Computed values

monoclinic CrHf5N6 (space group P2/m, monoclinic), neutral V_Hf center (site 1 of 3), 24-atom cell / HSE06 hybrid DFT / electronic DOS in a window of about ±0.4 eV centered on the Fermi energy: 0.179 states/eV per atom / spin polarization near EF: -14.42 % / total spin magnetic moment of the cell: 4.769 Bohr magnetons / maximum atom-resolved spin moment: 2.415 Bohr magnetons
A15 PtTi3, Au_Pt center, 1 in 8 / r2SCAN meta-GGA / lattice parameter along the a axis: 5.030 Å / average of the 12 shortest interatomic distances from the doping site: 2.840 Å / relative change in volume per atom: 0.478 %
YVO4 (space group I41/amd), Lu substituting for Y, 1 in 6 / DFT (PBEsol) / energy of substitution: 0.36 eV
Hf2ZrNbN4 (space group P-6m2), (11-20) surface, 4.6 Å film / DFT (PBEsol) / electronic DOS in a window of about ±0.2 eV centered on the Fermi energy: 0.741 states/eV per atom